NaCl-type NdN | HSE06 (remark: 4f levels left out) | computed minimum direct band gap: 0.71 eV
Sn2GeSe3 (space group P3m1, no. 156) | HSE06 | computed minimum direct band gap: 0.34 eV | bandgap calculated with spin–orbit coupling (SOC): 0.24 eV | computed minimum direct band gap with spin-orbit coupling: 0.24 eV
Ba3P3O10Br (space group P212121, no. 19) | HSE06 | computed minimum direct band gap: 6.75 eV | bandgap calculated with spin–orbit coupling (SOC): 6.69 eV
LiGdO2 (space group P21/c) | HSE06 | computed minimum direct band gap: 5.33 eV